Simulation summary

1. the reaction MoOCl4* → MoCl4* + O* on Si-terminated tetragonal MoSi2(112) precovered with 12.1 O per nm², 1.24 nm² cell: rev-vdW-DF2 (remark: this method missed its lab check on clean surfaces' barriers; the layer has a lower arrangement that the search missed; the barrier may be too high, as the path starts above the reactants' lowest state; the surface itself rearranges; may include a further rebuilding of the surface; it binds differently on the clean surface; the clean surface's value is doubtful) energy of the transition state less that on the clean surface, both relative to the gas 3.39 eV
2. RuO<sub>4</sub>(ads) → RuO<sub>3</sub>(ads) + O(ads) on Ru(0001) at a H precoverage of 11.8 nm⁻², A = 1.02 nm²: rev-vdW-DF2 (remark: this method missed its lab check on clean surfaces' barriers; the clean surface's value is doubtful) energy of the transition state less that on the clean surface, both relative to the gas 1.39 eV
3. reaction Al(CH3)3* → Al(CH3)2* + CH3* on Al/Ni-terminated NiAl(110) precovered with 1.2 iPr-amd per nm², 1.64 nm² cell, iPr-amd: N,N'-diisopropylacetamidinate: RPBE//rev-vdW-DF2 (remark: the saddle has no imaginary mode on a rigid slab; the clean surface's cell may differ in width) energy of the transition state less that on the clean surface, both relative to the gas 1.35 eV
4. reaction dmap* → CH3N(CH3)CH2C(CH3)O* + H* on Ni/Si-terminated NiSi(111) precovered with 10.4 O per nm², 1.16 nm² cell, dmap: 1-dimethylamino-2-propoxide: rev-vdW-DF2 (remark: this method missed its lab check on clean surfaces' barriers; the layer has a lower arrangement that the search missed; the surface itself rearranges; the layer rearranges into a lower form than its reference; the search may have missed a lower arrangement of the layer; may include a further rebuilding of the surface) energy of the transition state less that on the clean surface, both relative to the gas -0.10 eV